Calculated properties

| Crystal | Case | Theory | Remark | Result |
|---|---|---|---|---|
| α-cristobalite SiO2(101) with a single-silanol density of 4.9 nm⁻² | band of the symmetric C-H stretch of CH3 bonded to Hf (one mode per cell) at the reacting site after the step O-H* + Hf(MeCp)2Me(OMe) → O-Hf(MeCp)2Me* + MeOH, computational cell 1.6 nm² in area | rev-vdW-DF2 | not checked against measurements; the product may have lower forms | infrared intensity (per cell, field normal to the surface) 3.7 km/mol |
| (2×1) reconstruction of clean Si(001) | band of the Ge-H stretch of GeH bonded to three Si (one mode per cell) at the reacting site after the step H2O(g) → OH* + H* (at neighbouring atoms of two dimers in one row (bare Ge and bare Ge)), computational cell 2.4 nm² in area | DFT (PBEsol) | not checked against measurements; the product may have lower forms; rough, from few k-points | infrared intensity (per cell, summed over both in-plane directions) 11 km/mol |